InGa4N5 in Imm2, Si substituting for N (next to 2 Ga and 2 In), 1 in 15 by vdW-DF-cx (remark: doubtful: it includes the strain energy of another functional's geometry) => substitution energy E_sub 4.56 eV
SbSeCl in P3m1, sheet, 1 layer thick by rVV10 => cleavage energy 0.34 J m⁻²
Bi2OSF2 in Pmc21 by r2SCAN+D3(BJ) => lattice parameter along the a axis 3.777 angstrom, b 7.640 angstrom, c-axis length 7.133 angstrom
RhPt3 in Pm-3m by MN15-L => density of states within about 0.4 eV of the Fermi energy 1.502 states/eV per atom
GaAlSb2 in C222, neutral Ga-on-Al antisite (site 1 of 2), 24-atom supercell, referenced to the pure elements by PBEsol => E_f 0.00 eV
ScHfIrPd in F-43m by r2SCAN => lattice parameter along the a axis 6.537 angstrom
Zr2TiGa2(100) surface in P4/mbm, 3.5 Å thick by r2SCAN+SOC => surface formation energy 2.15 J m⁻²
WMoSe2Te2 in P-3m1, substitutional vanadium impurity at the W site, 1 in every 6 substituted by mBEEF (remark: doubtful: the moment doesn't fit the electron count, so bands are partly filled on this k-mesh) => total magnetic moment per cell 0.608 μ_B, maximum local spin moment 0.992 μ_B
InGaSe3 in P21/m by PET-OMAD-S+D3(BJ) (machine-learned potential) => cell volume per atom 25.1 Å³ per atom
ScRhAu2(100) surface in I-4m2, 4.0 Å thick by PBEsol+DMFT => calculated band gap 0.00 eV
B1 CdO, substitutional Na impurity at the Cd site, 3.7% Na substitution by r2SCAN => lattice parameter along the a axis 4.700 angstrom, mean dopant–neighbour distance over the 6 closest atoms 2.413 angstrom, ΔV/V (per-atom volumes) -0.391 %
Zn4SSeTe2 in I-4, Sb substituting for Se, 1 in 4 by HSE06 => calculated width of the largest electronic gap close to E_F 1.265 eV, calculated energy gap between occupied and unoccupied states 0.000 eV, maximum local spin moment 0.395 μ_B
In2Au2Sn(10-10) surface in P-3m1, 11.9 Å thick by HSE06 => calculated band gap 0.00 eV
Y3Sb2Se in P-3m1 by HSE06 => density of states within about 0.2 eV of the Fermi energy 0.273 states/eV per atom
InGa2N2As in P3m1, (11-20) surface, 3.6 Å film by r2SCAN => surface formation energy 0.51 J m⁻²
PbVAsO6(11-20) surface in P312, 5.0 Å thick by r2SCAN+rVV10 => surface formation energy 0.43 J m⁻²
Rb4TiVF10 in C2/m by PBEsol => cell volume per atom 18.3 Å³ per atom
LiScSi2O6 in C2/c, (001) surface, 10.1 Å film by r2SCAN => calculated minimum direct band gap 3.204 eV
WTiMo2Te8 in P1, neutral Ti-on-Mo antisite (site 1 of 2), 24-site supercell by HSE03 => density of states within about 0.4 eV of the Fermi energy 0.480 states/eV per atom
In6P5Sb in P3m1, neutral P-site vacancy (site 5 of 5), 36-atom supercell, referenced to the pure elements by SevenNet-l3i5 (machine-learned potential) => E_f 1.08 eV
ZrCu6Ga6 in C2/m by SOGGA => density of states within about 0.4 eV of the Fermi energy 0.263 states/eV per atom
Y2Pd5Si2 in P4/mmm, neutral Y-site vacancy (12-fold site), 36-atom supercell, referenced to the pure elements by OFR2 (remark: doubtful: it includes the strain energy of another functional's geometry) => E_f 4.51 eV
Cr2Pd9Sb in P4/mmm, neutral Sb-on-Pd antisite (site 1 of 4), 24-atom supercell, referenced to the pure elements by MS-PBEl (remark: doubtful: it includes the strain energy of another functional's geometry) => E_f 2.11 eV
Ru2Co2CuAl5 in P4/mmm, (101) surface, 11.6 Å film by PBEsol => density of states within about 0.2 eV of the Fermi energy 0.534 states/eV per atom, maximum local spin moment 1.429 μ_B
Ti2GaC MAX phase, substitutional Sb impurity at the Ga site, 1 in every 8 substituted by SevenNet-l3i5 (machine-learned potential) => substitution energy E_sub -0.33 eV
Rb2NaZrOF5 in I4mm, neutral Na-on-Rb antisite, 30-atom cell, from the pure elements by PET-OMat-S (machine-learned potential) => E_f 0.55 eV
Ta2Mn3Si(10-10) surface in P63/mmc, 12.5 Å thick by PBEsol => mean NN distance 2.466 angstrom, extent of the slab's atomic coordinates along the surface normal 11.44 angstrom, shortest interatomic distance 2.110 angstrom
Ta4WRu in P4/mmm by r2SCAN+SOC (remark: doubtful: it includes the strain energy of another functional's geometry) => formation energy per atom -0.26 eV atom⁻¹
inverse Heusler Mn2CoSi by PBEsol => cell volume per atom 10.7 Å³ per atom
K2SnSe3 in P-1, neutral Se self-interstitial, 36-atom supercell, referenced to the pure elements by MS-B86bl (remark: doubtful: it includes the strain energy of another functional's geometry) => E_f 0.80 eV
IrCo2Ni2Al5 in P4mm, neutral Ni-site vacancy (next to 8 Al, 2 Co and 4 Ni), 40-site supercell by PBEsol => density of states within about 0.4 eV of the Fermi energy 0.441 states/eV per atom, spin polarisation near the Fermi level 7.94 %, total magnetic moment per cell 3.346 μ_B, maximum local spin moment 0.516 μ_B
Ag2Cu5 in R-3m, (11-20) surface, 6.7 Å film by EAM (force field) => surface formation energy 1.14 J m⁻²